First-principles data

gas-phase reaction SnCl3(acac) → SnCl3 + acac, acac: acetylacetonato
functional: PBE0-D3(BJ)
shortest Sn-O distance to the leaving ligand in the reactant: 2.052 Å
upper end of the range of Sn–O distances to the leaving ligand in the optimized reactant structure: 2.122 Å
total Wiberg-Mayer bond order to the leaving ligand: 0.88
total Bader charge of the departing ligand in the reactant complex: -0.60 e
electronic dissociation energy to unrelaxed fragments: 378 kJ/mol

gas-phase reaction Sn(OAc)2 → Sn(OAc) + OAc
functional: PBE0-D3(BJ)
shortest Sn-O distance to the leaving ligand in the reactant: 2.182 Å
upper end of the range of Sn–O distances to the leaving ligand in the optimized reactant structure: 2.318 Å
total Wiberg-Mayer bond order to the leaving ligand: 0.77
total Bader charge of the departing ligand in the reactant complex: -0.70 e
electronic dissociation energy to unrelaxed fragments: 413 kJ/mol